First-principles data

## monoclinic Bi₃SbTe₆ in #11, (010) facet, 8.6 Å film
BEEF-vdW results
ionization energy: 5.1 eV

## Cd4S3Te in Cm, (010) surface, 4.2 Å film
DFT (PBEsol) results
ionization energy: 5.9 eV

## orthorhombic BaMgS₂ in #62, (001) facet, 13.8 Å film
HISS results
remark: doubtful: the cell's symmetry or starting geometry may have kept it from a lower structure
ionization energy: 6.7 eV

## scheelite-type F₄SrZn, (001) facet, 11.6 Å film
DFT (PBEsol) results
ionization energy: 8.1 eV

## orthorhombic La₂N₃OTa in #71, (100) facet, 7.9 Å film
DFT (PBEsol) results
ionization energy: 3.1 eV

## orthorhombic CsGaHg₂Se₄ in #23, (100) facet, 13.3 Å film
DFT (r2SCAN) results
ionization energy: 5.5 eV

## Cu2SnS3, (010) film, about 11 Å thick (on the ordered crystal's own axes)
hybrid DFT (HSE06) results
ionization energy: 5.4 eV

## rhombohedral Se₃Sn₂ in #167, (0001) facet, 13.0 Å film
DFT (r2SCAN) results
ionization energy: 5.0 eV

## orthorhombic GeMgSr in #62, (001) facet, 8.5 Å film
HISS results
ionization energy: 2.5 eV

## monoclinic PSbSnSr₂ in #11, (010) facet, 17.6 Å film
hybrid DFT (HSE06) results
ionization energy: 4.0 eV

## tetragonal Po₃Ra in #127, (100) facet, 4.1 Å film
DFT (r2SCAN) results
ionization energy: 4.3 eV

## Cd2Hg2SSe3 in P3m1, (11-20) surface, 10.7 Å film
DFT (r2SCAN) results
ionization energy: 5.8 eV

## tetragonal As₂Cd in #92, (001) facet, 15.4 Å film
DFT (PBEsol) results
ionization energy: 4.7 eV

## Mg2SeI2, Te substituting for Se in a sheet, 1 in 7
DFT (PBEsol) results
ionization energy: 6.1 eV

## TlCdSbBr6 in P312, (11-20) surface, 10.7 Å film
HISS results
ionization energy: 7.5 eV

## rhombohedral BeS₃Te₂Zn₄ in #160, (112̄0) facet, 5.9 Å film
EV93 results
ionization energy: 5.2 eV

## GeHgS, (112̄0)-oriented film, about 9 Å thick, with Si for the outermost Ge
DFT-LDA results
ionization energy: 5.3 eV

## BiBrSe, 2D sheet
rev-vdW-DF2 results
remark: doubtful
ionization energy: 6.4 eV

## Al2NP in Cm, (010) surface, 5.2 Å film
DFT-LDA results
ionization energy: 5.5 eV

## In2AlAs3 in C2221, (110) surface, 11.3 Å film
DFT (r2SCAN) results
ionization energy: 4.8 eV

## monoclinic AuBaBiSe₃ in #11, (010) facet, 4.2 Å film
SCAN+rVV10 results
remark: doubtful: the cells may differ in a second way, such as a distortion that only some of them made, so their differences needn't come from the stated change
ionization energy: 4.9 eV

## tetragonal CdGeSe₄Tl₂ in #121, (001) facet, 13.4 Å film
hybrid DFT (HSE06) results
ionization energy: 5.7 eV

## In2Sb2Se3Te3 in C2/m, sheet, 2 layers
r²SCAN+D4+SOC results
ionization energy: 5.4 eV

## orthorhombic ordered GeS₀.₂₅Se₀.₇₅ in #36, 2D sheet, 1 layer
rev-vdW-DF2 results
ionization energy: 4.8 eV